crystal	symmetry	system	theory	magnetic moment [μB/atom]
rutile chromium(IV) oxide	-	(001) facet, 7.3 Å thick film	WC	0.67
intermetallic FeW	Pm3̄m, No. 221	-	SCAN	0.96
intermetallic Fe₃Sn	P6₃/mmc, No. 194	(0001) facet, 4.3 Å thick film	DFT-r2SCAN	2.05
β-manganese monoboride	-	(001) facet, 6.2 Å thick film	DFT (LDA)	0.90
PtFe	-	(110) film, about 8 Å thick	DFT-PBEsol	1.68
CuCdHfSnO₆	R3, No. 146	-	DFT-PBEsol	0.10
Ru₂Rh₄CoPtAl₈	I4mm, No. 107	-	DFT-PBEsol	0.02
titanium ruthenium oxide TiRuO₄	Cmmm, No. 65	(010) facet, 13.3 Å thick film	DFT-r2SCAN	0.33